First-principles data

| crystal | symmetry | system | method | result |
|---|---|---|---|---|
| bixbyite indium oxide | Ia-3 | Mg_In–Sn_In, charge 0, on the In site with 6 O at 2.13 to 2.23 Å and the In site with 6 O at 2.18 Å, atom: Sn with 6 O at 2.06 to 2.11 Å, part of the defect | r²SCAN | net Bader charge on Sn in the ground state 2.49 e |
| Ni2Al3 | P-3m1 | Sn migration by the vacancy mechanism, on Al's site, paired with a vacancy of Al | r²SCAN | Bader atomic charge of tin in the transition-state configuration -0.09 e; magnetic moment of Sn at the transition state 0 Bohr magnetons; V_rel (saddle point) 4.0 Å³; d_min(Sn-Ni) at the TS 2.47 Å; d_min(Sn-Al) at the TS 2.79 Å |
| CuAu-I ordered In0.5Ga0.5As | P-4m2 | Sn_In–v_Ga, In and Ga in alternate (001) planes (the real alloy is mostly random), charge -2, atom: Sn with 4 As at 2.59 to 2.65 Å, part of the defect | r²SCAN | net Bader charge on Sn in the ground state 0.77 e |
| Nb2N | P-31m | Sn migration by the interstitial mechanism | r²SCAN | Bader atomic charge of tin in the transition-state configuration -0.50 e; magnetic moment of Sn at the transition state 0 Bohr magnetons; V_rel (saddle point) 22.5 Å³; d_min(Sn-Nb) at the TS 2.41 Å; d_min(Sn-N) at the TS 2.80 Å |
| tin monoxide (SnO) | P4/nmm | litharge structure | r²SCAN+rVV10 | Sn Bader charge in its SnO_4 coordination unit 1.33 e; Bader charge of O on the site beside 4 Sn and 4 O -1.33 e |
| tungsten (W) | Pm-3n | tin diffusing by the vacancy mechanism, occupying the W lattice site, associated with a missing W atom | r²SCAN | Bader charge of Sn in the lowest-energy configuration 0.15 e; Sn magnetic moment in the lowest-energy configuration 0 Bohr magnetons; ΔV_rel (ground state) -3.5 Å³; shortest Sn-W distance in the lowest-energy state 2.76 Å |
| intermetallic OsAl | Pm-3m | point defect Sn_Os | r²SCAN | partial charge on tin from Bader analysis -0.35 e; local magnetic moment on Sn 0 Bohr magnetons; trace of the relaxation volume tensor 8.2 Å³; minimum Sn-Al distance 2.77 Å; minimum Sn-Os distance 2.95 Å |